Computed values

(001)-stacked superlattice of SrO and BaO, both in the sodium chloride structure, 1 and 1 cation planes in turn, stress-free, space group P4mm, pseudocubic axes a ≤ b by PBEsol (remark: not checked against measurements; functionals disagree on whether it's polar) → mean polar displacement of Sr along a 0.000 Å, mean polar displacement of Sr along b 0.000 Å, mean polar displacement of Sr along c 0.146 Å